Calculated properties

(010) Pd13Rh2 surface (P-1), 11.6 Å film / PBEsol / vacuum work function: 5.1 eV
(110) AuCuHfIn surface (F-43m), 4.6 Å film / HSE06 / vacuum work function: 4.1 eV
(110) CuRh4 surface (I4/m), 8.4 Å film / PBEsol / vacuum work function: 4.9 eV
(101) As5Cu6Sr2 surface (I4/mmm), 12.4 Å film / r2SCAN (remark: doubtful: the cells may differ in a second way, such as a distortion that only some of them made, so their differences needn't come from the stated change) / vacuum work function: 4.2 eV
(101) Mo3Ta surface (P4/nmm), 9.2 Å film / HSE06 / vacuum work function: 3.8 eV
(0001) In3Rh2 surface (P-3m1), 5.5 Å film / HSE06 / vacuum work function: 4.4 eV
Zr4NiGe (I422), (100) surface, 6.5 Å film / LDA / vacuum work function: 3.3 eV
Zr4Ag3 (I4/mmm), (100) surface, 8.4 Å film / v2-sregTM / vacuum work function: 3.5 eV
HfTaNiSi2 (C2/m), (010) surface, 7.6 Å film / PBEsol / vacuum work function: 4.5 eV
ZrNiSi2 (Cmcm), (001) surface, 7.6 Å film / r2SCAN / vacuum work function: 4.3 eV
(001) MgZn2 surface (C2/c), 7.2 Å film / LDA / vacuum work function: 4.0 eV
(001) Al3Fe2 surface (I4/mmm), 14.2 Å film / r2SCAN / vacuum work function: 3.3 eV